Simulation summary

Task: estimate the r2SCAN result for SrMg2Sn2 in I4/mmm.
Answer: density of states within about 0.4 eV of the Fermi energy 0.311 states/eV per atom

Q: What does BEEF-vdW give for FeCoGaGe in P4/mmm (2 + 2 superlattice)?
A: The density of states within about 0.4 eV of the Fermi energy is 0.620 states/eV per atom, the near-EF spin polarization is 8.79 % and the largest local spin magnetic moment μ_spin is 0.460 μ_B.

Q: What does optB88-vdW give for Zr2CuAsP in P3m1 (2 + 2 superlattice)?
A: The density of states within about 0.4 eV of the Fermi energy is 0.435 states/eV per atom.

Task: estimate the r2SCAN result for Sc3GeS2 in Immm.
Answer: density of states within about 0.4 eV of the Fermi energy 0.314 states/eV per atom

Task: estimate the LDA result for TiNbIr2SiGe in P-6m2 ((2+2) SL) (remark: doubtful: the cell's symmetry or starting geometry may have kept it from a lower structure).
Answer: density of states within about 0.4 eV of the Fermi energy 0.522 states/eV per atom

Q: What does PBEsol give for MoWB in P4/mbm (1 + 1 superlattice)?
A: The density of states within about 0.4 eV of the Fermi energy is 0.584 states/eV per atom, the G_Hill is 162.1 GPa, the VRH-averaged elastic modulus E is 417.6 GPa, the polycrystalline Poisson's ratio ν (Hill average) is 0.289, the aggregate compressional wave velocity VP is 6.388 km s⁻¹ and the transverse elastic wave velocity in the polycrystal is 3.482 km s⁻¹.

Task: estimate the AM05 result for CoPdSi2 in P21/m ((1+1) SL).
Answer: density of states within about 0.4 eV of the Fermi energy 0.320 states/eV per atom

Q: What does HSE06 give for HfCo4Zn in F-43m?
A: The density of states within about 0.4 eV of the Fermi energy is 0.377 states/eV per atom, the near-EF spin polarization is -3.98 % and the largest local spin magnetic moment μ_spin is 1.963 μ_B.

Task: estimate the PBEsol result for B19 TiPd.
Answer: density of states within about 0.4 eV of the Fermi energy 1.177 states/eV per atom

Q: What does BEEF-vdW give for Zr3Au2In in P4/mmm?
A: The density of states within about 0.4 eV of the Fermi energy is 0.945 states/eV per atom.

Task: estimate the LDA result for ScInTe2 in P-3m1 ((3+3) SL).
Answer: density of states within about 0.4 eV of the Fermi energy 0.427 states/eV per atom

Q: What does TPSS give for Y3PAs2 in I4/mmm?
A: The density of states within about 0.4 eV of the Fermi energy is 0.115 states/eV per atom.

Task: estimate the PBEsol+D3 result for AgAu2InBi2 in P-4m2.
Answer: density of states within about 0.4 eV of the Fermi energy 0.370 states/eV per atom

Task: estimate the HSE06 result for Ta2Nb2C3 in R3m ((4+4) SL).
Answer: density of states within about 0.4 eV of the Fermi energy 0.211 states/eV per atom

Q: What does r2SCAN give for Ca2HfTiSb4 in P2/m ((1+1) SL)?
A: The density of states within about 0.4 eV of the Fermi energy is 0.324 states/eV per atom.

Task: estimate the PBEsol result for Sc2AsBi in R-3m.
Answer: density of states within about 0.4 eV of the Fermi energy 0.316 states/eV per atom

Q: What does SCAN give for AgHfZrPd in P4mm?
A: The density of states within about 0.4 eV of the Fermi energy is 0.489 states/eV per atom.

Q: What does r2SCAN give for TaPd2Ni in I4/mmm?
A: The density of states within about 0.4 eV of the Fermi energy is 0.427 states/eV per atom.

Q: What does HSE06 give for LiIr2Sn2 in Pmmn?
A: The density of states within about 0.4 eV of the Fermi energy is 0.309 states/eV per atom.

Q: What does BEEF-vdW give for ZrCr2Se in Cmcm (remark: not the ground state; doubtful)?
A: The density of states within about 0.4 eV of the Fermi energy is 0.778 states/eV per atom.

Task: estimate the r2SCAN result for Mg2YLuAu4Zn4 in P2/c ((2+2) SL).
Answer: density of states within about 0.4 eV of the Fermi energy 0.409 states/eV per atom

Task: estimate the r2SCAN result for Sr2Ag2Pd2ZnGe3 in P2 ((2+2) SL).
Answer: density of states within about 0.4 eV of the Fermi energy 0.429 states/eV per atom

Task: estimate the HISS result for SrMgCoGa2 in P4/mmm.
Answer: density of states within about 0.4 eV of the Fermi energy 0.222 states/eV per atom and near-EF spin polarization 50.05 %

Q: What does HSE06 give for TaN in P63/mmc?
A: The density of states within about 0.4 eV of the Fermi energy is 0.120 states/eV per atom.